| formula | symmetry | theory | result |
|---|---|---|---|
| RbAtF | I4/mmm | r²SCAN+rVV10 | in-plane (ab) hole effective mass 0.58 m_0 |
| CsRb2GdF6 | C2/m, no. 12 | DFT (r2SCAN) | hole mass 8° off the bc-plane normal 13 m_0; m_h* (8° from c) 26 m_0; effective mass of holes in the b direction 28 m_0 |
| InBO2 | P41 | DFT (r2SCAN) | in-plane (ab) hole effective mass 11 m_0; hole effective mass along c 2.2 m_0 |
| Pb3GeSe4 | R3m, no. 160 | r²SCAN+rVV10 | in-plane (ab) hole effective mass 0.36 m_0; hole effective mass along c 0.28 m_0 |
| K2ScP2S7 | P-1, no. 2 | r²SCAN+rVV10 | hole mass m_h at 8 degrees from [10−1] 2.7 m_0; m_h* (30° from a) 4.2 m_0; hole effective mass m_h* at 6° from [010] 7.7 m_0 |
| Na2Sb5O3(SCN)2F9 | P-1, no. 2 | r²SCAN+rVV10 | m_h* (23° from a) 2.0 m_0; hole mass m_h at 8 degrees from [1−10] 2.8 m_0 |
| Li3NiAl2O6 | P-1, no. 2 | r²SCAN+U | hole mass 9° off the bc-plane normal 1.1 m_0; m_h* (15° from c) 4.3 m_0; hole mass 19° off the (010) normal 11 m_0 |
| CeTaO4 | I4_1/a, no. 88 | r²SCAN+U | in-plane (ab) hole effective mass 24 m_0; hole effective mass along c 22 m_0 |